Within hybrid DFT (HSE06), VSnS4 [P-3m1] is found to have a largest single-site spin moment (m_max) of 1.077 μB.
Within DFT (LDA), C1 N1 Zr3 [R3c] (+1.2% biaxial strain in the (0001) plane) is found to have a DOS within ~0.2 eV of EF of 0.762 states/eV per atom, an elastic strain energy of 5.128 meV/atom and a direction-averaged in-plane stress σip (positive for tension) of 4.736 GPa.
Within DFT (PBE), O8 Ru1 Ti1 W2 [Pm] (+0.5% biaxial strain in the (001) plane) is found to have a mean atomic volume of 11 Å^3/atom.
Nb1 Si4 Ti3 [Pmmm] was studied in DFT (r2SCAN), where its mean atomic volume equals 15 Å^3/atom.